DFT results

transition-state theory on rev-vdW-DF2//r²SCAN+rVV10 predicts that (cyclopentadienyl)tris(dimethylamido)hafnium adsorbed on a full inhibitor layer of (dimethylamino)trimethylsilane (bound by SiMe3(NMe2) → SiC5H14N* + ½ H2; 2.0 per nm²), less one molecule per cell, on clean W(110) (1.48 nm² supercell, gas pressure 10 Pa) (remark: not checked against measurements; with estimated vibrations) has a log10 of the equilibrium fractional coverage by the intact molecule, ignoring reactions (250 °C) of -1.3.